Simulation summary

Mg2Hg4S3Se3 (space group P2/m)
functional: DFT-r2SCAN
mass per unit volume: 7.550 g/cm3
average nearest-neighbor distance: 2.657 angstrom
unit cell dimension a: 6.830 angstrom
unit-cell edge length b: 3.947 angstrom
unit-cell parameter c: 9.661 angstrom
cell angle beta (conventional cell): 90.16 °

Ca2Au3Si (space group R-3m)
functional: DFT-r2SCAN
mass per unit volume: 9.659 g/cm3
average nearest-neighbor distance: 2.823 angstrom
unit cell dimension a: 5.727 angstrom
unit-cell parameter c: 12.69 angstrom
mean bond length between the Au site and its 12 nearest neighbours: 3.014 angstrom

Ca6Si2O (space group Fm-3m)
functional: DFT-HSE06
mass per unit volume: 2.374 g/cm3
average nearest-neighbor distance: 2.582 angstrom
unit cell dimension a: 9.563 angstrom
mean bond length between the Si site and its 12 nearest neighbours: 3.381 angstrom

Sc2TiGaO (space group P4/mmm)
functional: DFT-r2SCAN
mass per unit volume: 4.764 g/cm3
average nearest-neighbor distance: 2.281 angstrom
unit cell dimension a: 4.402 angstrom
unit-cell parameter c: 4.020 angstrom
mean bond length between the Ga site and its 12 nearest neighbours: 3.025 angstrom

CuBC4N4 (space group P-43m), ε_biax = -0.8% in the (001) plane
functional: DFT-r2SCAN
mass per unit volume: 1.901 g/cm3
average nearest-neighbor distance: 1.273 angstrom
min. C–1NN distance: 1.152 angstrom
longest C–X distance (X = first-shell neighbor): 1.152 angstrom
ε_⊥ (normal to the (001) plane): 1.394 %
measured: unstrained CuBC4N4 (P-43m): density = 1.94 g/cm³ (experimental density, not X-ray)

Ba3In2As3P (space group C2)
functional: DFT-r2SCAN
mass per unit volume: 5.165 g/cm3
average nearest-neighbor distance: 2.830 angstrom
unit cell dimension a: 14.34 angstrom
unit-cell edge length b: 11.12 angstrom
unit-cell parameter c: 7.232 angstrom
cell angle beta (conventional cell): 90.22 °

Sc2GaN3 (space group P2/m)
functional: DFT-PBEsol
mass per unit volume: 5.216 g/cm3
average nearest-neighbor distance: 2.170 angstrom
unit cell dimension a: 5.420 angstrom
unit-cell edge length b: 3.114 angstrom
unit-cell parameter c: 7.608 angstrom
cell angle beta (conventional cell): 90.70 °

Sc9Ni2Pd (space group Immm)
functional: DFT-r2SCAN
mass per unit volume: 4.262 g/cm3
average nearest-neighbor distance: 2.705 angstrom
unit cell dimension a: 4.851 angstrom
unit-cell edge length b: 9.977 angstrom
unit-cell parameter c: 10.12 angstrom
average distance from Ni to its 8 nearest neighbors: 2.781 angstrom

ZrRuGa (space group Imma)
functional: DFT-r2SCAN
mass per unit volume: 8.813 g/cm3
average nearest-neighbor distance: 2.686 angstrom
unit cell dimension a: 5.166 angstrom
unit-cell edge length b: 5.420 angstrom
unit-cell parameter c: 7.052 angstrom
mean bond length between the Zr site and its 16 nearest neighbours: 3.079 angstrom

PdPt2In3 (space group P-3m1)
functional: DFT-r2SCAN
mass per unit volume: 13.15 g/cm3
average nearest-neighbor distance: 2.797 angstrom
average distance from Pd to its 8 nearest neighbors: 2.864 angstrom
average distance from Pt to its 8 nearest neighbors: 2.839 angstrom

Ni4PdPt3 (space group I4/mmm)
functional: DFT-r2SCAN
mass per unit volume: 14.69 g/cm3
average nearest-neighbor distance: 2.619 angstrom
unit cell dimension a: 5.412 angstrom
unit-cell parameter c: 7.152 angstrom
mean bond length between the Ni site and its 12 nearest neighbours: 2.648 angstrom

RbLiWO4 (space group I-4)
functional: DFT-HSE06
mass per unit volume: 4.191 g/cm3
average nearest-neighbor distance: 1.972 angstrom
unit cell dimension a: 5.798 angstrom
unit-cell parameter c: 8.021 angstrom
mean bond length between the Rb site and its 12 nearest neighbours: 3.278 angstrom

Li3NbS4 (space group P-43m)
functional: DFT-r2SCAN
mass per unit volume: 1.801 g/cm3
average nearest-neighbor distance: 2.369 angstrom
unit cell dimension a: 6.065 angstrom
mean bond length between the Li site and its 4 nearest neighbours: 2.530 angstrom
measured: Li3NbS4 (rock salt): density = 2.92 g/cm³ (powder, mechanochemically prepared, may contain amorphous phase, gas pycnometry)

inverse spinel MgIn2O4 (space group Imma)
functional: DFT-r2SCAN
mass per unit volume: 6.016 g/cm3
average nearest-neighbor distance: 2.090 angstrom
unit cell dimension a: 6.242 angstrom
unit-cell edge length b: 6.358 angstrom
unit-cell parameter c: 8.845 angstrom
average distance from the In site to its first coordination shell: 2.128 angstrom

BiAlO2S (space group P4mm)
functional: DFT-r2SCAN
mass per unit volume: 6.500 g/cm3
average nearest-neighbor distance: 2.082 angstrom
unit cell dimension a: 3.710 angstrom
unit-cell parameter c: 5.568 angstrom
mean bond length between the Al site and its 5 nearest neighbours: 1.994 angstrom

SrCaNi2C2 (space group Fmmm)
functional: DFT-r2SCAN
mass per unit volume: 4.434 g/cm3
average nearest-neighbor distance: 2.078 angstrom
unit cell dimension a: 7.204 angstrom
unit-cell edge length b: 7.210 angstrom
unit-cell parameter c: 15.52 angstrom
average distance from Ca to its 4 nearest neighbors: 2.617 angstrom

Na3AgI3Br (space group Pm-3m)
functional: DFT-r2SCAN
mass per unit volume: 4.333 g/cm3
average nearest-neighbor distance: 3.126 angstrom
unit cell dimension a: 6.251 angstrom
mean bond length between the I site and its 6 nearest neighbours: 3.126 angstrom

L21 HfRh2Al
functional: DFT-r2SCAN
mass per unit volume: 11.13 g/cm3
average nearest-neighbor distance: 2.711 angstrom
unit cell dimension a: 6.262 angstrom
mean bond length between the Hf site and its 8 nearest neighbours: 2.711 angstrom

Ta6Zn2GaAl3 (space group C2)
functional: DFT-r2SCAN
mass per unit volume: 11.64 g/cm3
average nearest-neighbor distance: 2.626 angstrom
unit cell dimension a: 8.852 angstrom
unit-cell edge length b: 10.52 angstrom
unit-cell parameter c: 5.118 angstrom
cell angle beta (conventional cell): 125.1 °

InAl4N5 (space group I-4m2)
functional: DFT-r2SCAN
mass per unit volume: 4.289 g/cm3
average nearest-neighbor distance: 1.924 angstrom
unit cell dimension a: 3.172 angstrom
unit-cell parameter c: 22.53 angstrom
mean bond length between the N site and its 4 nearest neighbours: 1.949 angstrom

K2MgBr2I2 (space group I4/mmm)
functional: DFT-HSE06
mass per unit volume: 3.380 g/cm3
average nearest-neighbor distance: 3.001 angstrom
unit cell dimension a: 5.326 angstrom
unit-cell parameter c: 17.88 angstrom
average distance from Br to its 2 nearest neighbors: 2.663 angstrom

Ta4BN (space group I-4m2)
functional: DFT-r2SCAN
mass per unit volume: 14.69 g/cm3
average nearest-neighbor distance: 2.126 angstrom
unit cell dimension a: 4.439 angstrom
unit-cell parameter c: 8.594 angstrom
mean bond length between the B site and its 6 nearest neighbours: 2.201 angstrom

Ca3MgTe4 (space group Pm-3m)
functional: DFT-r2SCAN
mass per unit volume: 4.356 g/cm3
average nearest-neighbor distance: 3.149 angstrom
unit cell dimension a: 6.297 angstrom
average distance from Ca to its 6 nearest neighbors: 3.149 angstrom
average distance from Mg to its 6 nearest neighbors: 3.149 angstrom

NaLiHg2I6 (space group Cm)
functional: DFT-r2SCAN
mass per unit volume: 5.146 g/cm3
average nearest-neighbor distance: 2.854 angstrom
unit cell dimension a: 19.39 angstrom
unit-cell edge length b: 4.564 angstrom
unit-cell parameter c: 8.898 angstrom
cell angle beta (conventional cell): 102.2 °

AgScSO5 (space group C2/c)
functional: DFT-r2SCAN
mass per unit volume: 4.212 g/cm3
average nearest-neighbor distance: 1.688 angstrom
unit cell dimension a: 7.188 angstrom
unit-cell edge length b: 8.735 angstrom
unit-cell parameter c: 7.456 angstrom
cell angle beta (conventional cell): 116.8 °

Ti5Cu3 (space group P4/mmm)
functional: DFT-r2SCAN
mass per unit volume: 5.970 g/cm3
average nearest-neighbor distance: 2.685 angstrom
unit cell dimension a: 2.898 angstrom
unit-cell parameter c: 14.24 angstrom
mean bond length between the Cu site and its 8 nearest neighbours: 2.686 angstrom

LaSb2B2N (space group I4/mmm)
functional: DFT-r2SCAN
mass per unit volume: 6.206 g/cm3
average nearest-neighbor distance: 2.078 angstrom
unit cell dimension a: 5.012 angstrom
unit-cell parameter c: 8.905 angstrom
mean bond length between the Sb site and its 4 nearest neighbours: 2.654 angstrom

In3GaAl2Sb6 (space group Cm)
functional: DFT-r2SCAN
mass per unit volume: 5.172 g/cm3
average nearest-neighbor distance: 2.710 angstrom
unit cell dimension a: 23.31 angstrom
unit-cell edge length b: 4.492 angstrom
unit-cell parameter c: 7.790 angstrom
cell angle beta (conventional cell): 109.4 °

Sr4Te2Br3Cl (space group Cm)
functional: r²SCAN+D3(BJ)
mass per unit volume: 4.275 g/cm3
average nearest-neighbor distance: 3.074 angstrom
unit cell dimension a: 18.97 angstrom
unit-cell edge length b: 4.810 angstrom
unit-cell parameter c: 8.348 angstrom
cell angle beta (conventional cell): 116.0 °

Ge7C3 (space group Imm2)
functional: DFT-r2SCAN
mass per unit volume: 5.716 g/cm3
average nearest-neighbor distance: 2.119 angstrom
unit cell dimension a: 3.518 angstrom
unit-cell edge length b: 3.548 angstrom
unit-cell parameter c: 25.34 angstrom
mean bond length between the C site and its 4 nearest neighbours: 2.068 angstrom

FeAsS4 (space group C2/m)
functional: r²SCAN+rVV10
remark: not the ground state
mass per unit volume: 3.884 g/cm3
average nearest-neighbor distance: 2.295 angstrom
unit cell dimension a: 11.47 angstrom
unit-cell edge length b: 3.328 angstrom
unit-cell parameter c: 5.882 angstrom
cell angle beta (conventional cell): 99.51 °

MgScCuPt (space group P4mm)
functional: DFT-r2SCAN
mass per unit volume: 8.221 g/cm3
average nearest-neighbor distance: 2.747 angstrom
unit cell dimension a: 3.254 angstrom
unit-cell parameter c: 6.253 angstrom
mean bond length between the Cu site and its 14 nearest neighbours: 2.968 angstrom